crystal  symmetry  theory  incompressibility [GPa]
Ba2AsSe  I41/amd  r2SCAN  34